Computed values

Crystal & Space group & System & Method & Remark & Result \\
\hline
GaInO$_4$Zn & P2/m, No. 10 & N$_\text{i}$, cation-ordered cell, lowest-energy image of the migration path & DFT-HSE06 & a rival form or path lies close; not checked against measurements & relaxation volume for q = -1, E$_F$ at the VBM 10.5 Å3; relaxation volume (charge state -1, electron reservoir at the CBM) 6.8 Å3 \\
GaN & - & K$_\text{i}$, in the energetically most favorable arrangement on its migration route & DFT-HSE06 & not checked against measurements & relaxation volume for q = +1, E$_F$ at the VBM 22.2 Å3; relaxation volume (charge state +1, electron reservoir at the CBM) 28.3 Å3 \\
Al$_3$Sc & Pm$\bar{3}$m, No. 221 & V_Al–Ar complex, Ar coordinated by 4 Sc and 8 Al & DFT-r2SCAN & rough, from a coarse k-mesh & defect relaxation volume 17.9 Å3 \\
monoclinic Ga$_2$O$_3$ & - & Ge$_\text{i}$, in the energetically most favorable arrangement on its migration route & DFT-HSE06 & a rival form or path lies close; not checked against measurements & relaxation volume for q = +2, E$_F$ at the VBM 19.6 Å3; relaxation volume (charge state +2, electron reservoir at the CBM) 34.4 Å3 \\
Ru & - & Zn$_\text{Ru}$ & DFT-r2SCAN & the same calculation in PBEsol missed its lab check & defect relaxation volume 0.3 Å3; biaxial strain coefficient of the formation energy, (001) plane, tensile strain positive 20 meV/%; strain derivative of the defect formation energy under uniaxial tension along [100] 7 meV/% \\
4H-CSi & - & Hf$_\text{i}$, in the energetically most favorable arrangement on its migration route & DFT-r2SCAN & a rival form or path lies close; not checked against measurements & relaxation volume for q = +4, E$_F$ at the VBM 19.4 Å3; relaxation volume (charge state +4, electron reservoir at the CBM) 20.9 Å3 \\
argutite (GeO$_2$) & - & Cl$_\text{i}$, in the energetically most favorable arrangement on its migration route & DFT-HSE06 & a rival form or path lies close; not checked against measurements & relaxation volume for q = +1, E$_F$ at the VBM 22.6 Å3; relaxation volume (charge state +1, electron reservoir at the CBM) 31.0 Å3 \\
HfZrO4 & Pc & vacancy of O, an ordered alloy, in its lowest form at each charge & DD-r2SCAN & not checked against measurements & relaxation volume for q = +2, E$_F$ at the VBM 1.0 Å3; relaxation volume (charge state +2, electron reservoir at the CBM) 5.3 Å3; dE_f/dε_∥ ((001) biaxial strain, tension positive, charge state +2, E$_F$ = E$_{VBM}$) 24 meV/%; strain derivative of the defect formation energy under uniaxial tension along [100], charge state +2, Fermi level at the VBM -12 meV/% \\